Computed values

Sn5TeSe5 (P-1), S replacing Se (site 1 of 3), 1 in 15
functional: DFT (LDA)
density of states within about 0.4 eV of the Fermi level: 0.418 states/eV per atom

Ru2PtNiAl4 (P4mm)
functional: MGGAC
computed band gap: 0.00 eV

ordered In0.6Al0.4P0.6As0.4 (Imm2), (100) surface, 4.1 Å film
functional: sX-LDA
ionization potential: 5.64 eV

ordered In0.6Ga0.4As0.4P0.2Sb0.4 (C2)
functional: DFT-r2SCAN
density: 5.377 g/cm³
mean distance to the nearest neighbour: 2.571 Å
lattice constant a: 6.068 Å
lattice constant b: 30.47 Å
lattice constant c: 6.068 Å
β of the conventional cell: 90.00 °

Sn4ZnCo2 (R-3m), (10-11) surface, 3.6 Å film
functional: BLYP
remark: doubtful: it includes the strain energy of another functional's geometry
surface energy: 0.50 J/m2

Au2In (Cmc21), Ge substituting for In, 1 in 12
functional: DFT-PBEsol
substitution energy: 0.60 eV

MoW2Ta3 (P4/mmm), (110) surface, 6.8 Å film
functional: vdW-DF-cx
remark: doubtful: it includes the strain energy of another functional's geometry
surface energy: 3.48 J/m2

InAg5Au4 (C2/m), (100) surface, 14.5 Å film
functional: DFT-r2SCAN
surface energy: 1.06 J/m2

PtSi2 (Pnnm), (001) surface, 12.5 Å film
functional: DFT-PBEsol
density of states within about 0.2 eV of the Fermi level: 0.526 states/eV per atom

InScRb2Cl6 (R-3), neutral Rb vacancy, 30-atom cell, from the pure elements
functional: r2SCAN+D3(BJ)-ATM
formation energy: 4.28 eV

Ca2AgN (Cmcm), neutral B interstitial, 32-atom cell, from the pure elements
functional: DFT-r2SCAN
remark: doubtful
formation energy: 0.42 eV

Al2GaFe3 (P4/mmm), (110) surface, 8.1 Å film
functional: HISS
remark: doubtful
work function: 4.37 eV

Ga4B3P7 (Cm), neutral P vacancy (site 2 of 7), 42-atom cell
functional: PBEsol+D3
net spin moment of the cell: 0.995 μB
largest spin moment on one atom: 0.070 μB

TlCsO2 (C2/m)
functional: DFT (LDA)
electron effective mass: 0.27 m_e

Li9Cs6S2Br13 (P1), middle pair
functional: MS0
remark: doubtful: it includes the strain energy of another functional's geometry
interaction energy of the pair (negative for attraction): -1.486 eV

ZnTe (R-3m)
functional: mTASK
hole mass (harmonic mean over directions): 0.412 m_e
experimental value: ZnTe (phase not stated): hole mass 0.6 m_e (weighted average)